formula & space group & case & functional & remark & result \\
\hline
Fe3N & P6322 & - & HSE06 & - & calculated electronic band gap 0.0 eV \\
L12 CoPt$_{3}$ & - & - & HSE06 & - & calculated electronic band gap 0.0 eV \\
ordered KSnAs$_{0.5}$Sb$_{0.25}$P$_{0.25}$ & Cm, No. 8 & - & HSE06 & - & calculated electronic band gap 0.9 eV \\
BaLa$_{2}$Co & R3m, No. 160 & - & r²SCAN+rVV10 & - & calculated electronic band gap 0.0 eV \\
TaZn$_{3}$ & P$\bar{6}$m2, No. 187 & - & HSE06 & - & calculated electronic band gap 0.0 eV \\
LaCuHgAu & C2/m, No. 12 & (2+2) SL & HSE06 & - & enthalpy of formation -0.4 eV per atom \\
PtAuAg$_{2}$ & R$\bar{3}$m, No. 166 & (1+1) SL & vdW-DF3-opt1 & - & calculated electronic band gap 0.0 eV \\
ordered SrGe$_{0.25}$Si$_{0.75}$ & Pmm2, No. 25 & - & HSE06 & - & calculated electronic band gap 0.0 eV \\
L12 TaRh$_{3}$ & Pm$\bar{3}$m, No. 221 & - & HSE06 & - & calculated electronic band gap 0.0 eV \\
VMoSe$_{2}$Te$_{2}$ & P3m1, No. 156 & - & rev-vdW-DF2 & - & V/N 23 Å3/atom \\
Hf$_{4}$RuRh$_{3}$ & Amm2, No. 38 & - & PET-OMat-S (machine-learned potential) & - & enthalpy of formation -0.8 eV per atom \\
Cs3RbK2As2 & P3m1 & - & HSE12s & - & calculated electronic band gap 0.5 eV \\
TaSeS & R$\bar{3}$m, No. 166 & (2+2) SL & rev-vdW-DF2 & - & V/N 21 Å3/atom \\
inverse Heusler Fe2CoSi & F-43m & - & LDA & - & D(E) averaged from about 0.4 eV below to about 0.4 eV above E$_{F}$ 0.742 states/eV per atom; spin polarization ratio near the Fermi energy -10.47 %; max. atomic spin moment m$_{s}$ 2.526 μB \\
VCoSi & P6$_{3}$/mmc, No. 194 & - & PBEsol & - & D(E) averaged from about 0.4 eV below to about 0.4 eV above E$_{F}$ 1.021 states/eV per atom \\
Sc4ZrTiO2 & P-6m2 & 1 + 1 superlattice & TM & doubtful: it includes the strain energy of another functional's geometry & enthalpy of formation -1.5 eV per atom \\
Ti$_{2}$Pt & I4/mmm, No. 139 & - & PET-OMat-S (machine-learned potential) & - & enthalpy of formation -0.7 eV per atom \\
LaYN2 & P4/mmm & 1 + 1 superlattice & PBEsol & - & V/N 16 Å3/atom \\
Cs$_{2}$MoI$_{3}$Br$_{3}$ & P$\bar{3}$m1, No. 164 & (2+2) SL & PET-OMat-S (machine-learned potential) & - & V/N 43 Å3/atom \\
Ni5CuSb2 & R-3m & - & HSE06 & - & D(E) averaged from about 0.4 eV below to about 0.4 eV above E$_{F}$ 0.384 states/eV per atom \\
TiCo$_{2}$AsP & P$\bar{3}$m1, No. 164 & (2+2) SL & r2SCAN & - & enthalpy of formation -0.6 eV per atom \\
ordered Cd$_{0.5}$Hg$_{0.5}$Ru$_{2}$P & C2/m, No. 12 & (2+2) SL & LDA & doubtful: it includes the strain energy of another functional's geometry & enthalpy of formation -0.3 eV per atom \\
ZrSnSe$_{4}$ & I$\bar{4}$, No. 82 & - & GLLB-SC & - & effective mass of electrons 0.61 m0 \\
NbWB$_{4}$ & R$\bar{3}$m, No. 166 & (2+2) SL & MACE-MPA-0 (machine-learned potential) & - & G$_{VRH}$ 196.0 GPa; Hill Young's modulus E$_{H}$ 487.0 GPa; C11 579.2 GPa; C12 152.3 GPa; C13 196.1 GPa; C33 586.5 GPa \\